PBEsol predicts that Si5C4Ge in I-4m2 has a D(E) averaged from about 0.2 eV below to about 0.2 eV above E_F of 0.126 states/eV per atom.
r2SCAN+D3(BJ) gives Sr₂AgGa in Amm2 a D(E) averaged from about 0.2 eV below to about 0.2 eV above E_F of 0.741 states/eV per atom and an avg. Fermi velocity v_F of 4.212 10⁵ m/s.